Calculated properties

compound, case, method, remark, "monolayer thickness (from the uncoated surface's top atom to the molecules', not counting H) [Å]"
bare Mo(110) surface, "ordered monolayer of the phosphonic acid C12H11O3P (R-PO(OH)2 → RPO3H* + ½ H2, R = biphenyl-4-yl), 3.58 molecules per square nanometre, with 1 in the computational cell", rev-vdW-DF2, this kind of calculation missed its lab check, 9.8
bare monoclinic ZrO2(-111), "ordered monolayer of the thiol C4H10S (R-SH → RS* + H*, R = butyl, H* on a surface anion), 4.51 molecules per nm², 2 per cell", rev-vdW-DF2, "this kind of calculation missed its lab check; protons moved, so the layer isn't quite the equation's product", 5.5